Computed values

[HSE06 hybrid DFT] cubic diamond (C), Zr_C defect, net spin moment: 0 μB for charge 0, 1 μB for charge -1 (remark: such energies were too low in their lab check): E_abs for electron photoemission to the conduction band from q = -1 (vertical) = 0.59 eV, vertical emission energy for radiative capture of a hole by the defect in charge state -1 = 4.70 eV
[PBEsol on HSE06 geometries] zircon-type HfSiO4, Fe_Hf defect, charge 0, spin 3, about C1 symmetry, nucleus: O with 1 Si at 1.63 Å, 1 Fe at 1.99 Å and 1 Hf at 2.23 Å, 1.99 Å from the atom with the most spin, mean of 2 alike (remark: the ground state is unsure; not a gapped ground state in this method; the sign means little, as η is near 1): eQV_zz/h at the ¹⁷O nucleus = 2.91 MHz
[optB86b-vdW on r2SCAN geometries] HfB2 (space group P6/mmm), migration of the Mg interstitial (remark: not checked against measurements; may not be converged with the cell's size): solution energy at the highest saddle point, relative to bulk Mg = 13.47 eV
[LAK on r2SCAN geometries] amorphous In-Ga-Zn oxide (In:Ga:Zn = 2:1:3), metal with a share of the trapped electrons at an O vacancy (charge 0) (remark: such values missed their lab check, which had only other elements; a learned potential made the glass; some sites may ionize in a larger cell; some sites include a lasting rearrangement of the glass): mean magnitude of the ¹¹⁵In quadrupolar coupling constant C_Q over the 5 sites coordinated by 5 O = 226 MHz
[r2SCAN on HSE06 geometries] bixbyite In2O3, Ir_In defect, charge +1, spin 1/2, on the In site with 6 O at a mean 2.18 Å, about Ci symmetry, nucleus: O with 4 In at 2.11 to 2.24 Å, 4.07 Å from the atom with the most spin, mean of 2 alike: eQV_zz/h at the ¹⁷O nucleus = -1.56 MHz, atomic spin population (Voronoi partitioning) = 0.014 electrons
[RPBE on r2SCAN+rVV10 geometries] ferroelectric orthorhombic (Pca2_1) Hf0.5Zr0.5O2(111) sandwiched between short-circuited Rh(111) electrodes, 6 cation planes thick, ordered alloy, fcc Rh strained to fit the film, abrupt single-domain model, polarization counted from cubic fluorite, with 1/2 H added for each outermost cation at its top interface (remark: not checked against measurements; such voltages were far off in lab checks, mostly with the wrong sign): top-minus-bottom electron barrier asymmetry at D = 0, expressed as a voltage = 0.03 V
[LAK on r2SCAN geometries] amorphous oxide of In and Zn in the atomic ratio 2:1, Zn atom (bonded to 5 O; to 4 O without the defect; 2.40 Å from the defect) at interstitial H (charge -1; as a hydroxyl; nearest metals Zn at 2.4 Å, In at 2.5 Å, Zn at 2.8 Å, Zn at 2.8 Å and Zn at 2.9 Å) (remark: such values missed their lab check; a learned potential made the glass; it may ionize in a larger cell; metals trap two of the electrons, and in HSE06 such forms are almost never as stable as charge +1; includes a lasting rearrangement of the glass): ⁶⁷Zn quadrupolar coupling constant C_Q = 28.1 MHz
[r2SCAN+rVV10] antipolar Pbca-Hf0.5Zr0.5O2 with 6.25% of the host cations replaced by gadolinium and 1.56% of the oxygen sites left vacant to compensate, film constrained in plane to the (001) net of the polar phase, biaxially strained by +2%, own lowest-energy orientation, alloy modeled by one Hf15Zr15Gd2O63 SQS: mean net Bader charge of Gd = 2.20 e, mean net Bader charge of Hf = 2.73 e, mean net Bader charge of Zr = 2.68 e, mean net Bader charge of O = -1.36 e
[DFT (PBEsol)] Rh (space group Fm-3m), C adatom on the (111) surface, surface: vicinal (332) (unreconstructed), step: B (close-packed, triangular microfacet), terrace width: 12.3 Å, coverage: 1 C/8.0 Å of step, site: mid-terrace fcc hollow, coordination: 3 Rh_terrace: z − z(unrelaxed terrace) = 1.00 angstrom, d_min(C-Rh) = 1.88 angstrom
[HSE06 on r2SCAN geometries] amorphous oxide of Ga and Zn in the atomic ratio 5:1, O atom (bonded to 3 Ga; 2.92 Å from the defect) at interstitial H (charge -1; as a hydroxyl; nearest metals Ga at 2.5 Å, Ga at 2.5 Å, Ga at 2.5 Å, Zn at 2.6 Å and Ga at 3.2 Å) (remark: such values missed their lab check; a learned potential made the glass; metals trap two of the electrons): ¹⁷O quadrupole coupling C_Q (eQV_zz/h) = 5.28 MHz
[RPBE//rev-vdW-DF2] Al–F bond cleavage in Al(CH3CH(CH2)CH3)F* to give Al(CH3CH(CH2)CH3)* and F* on Al-terminated Ni2Al3(10-11) (remark: this method puts whole depositions too far uphill): reaction energy with each species adsorbed separately = -0.36 eV
[DD-PBE0 on HSE06 geometries] m-HfO2, Rh_i defect, 0 charge state, S = 1/2, symmetry close to C1 (remark: this charge is never the stable one): spin population summed over all Hf atoms = -0.03 electrons, spin population summed over all O atoms = 0.24 electrons, spin population summed over all Rh atoms = 0.79 electrons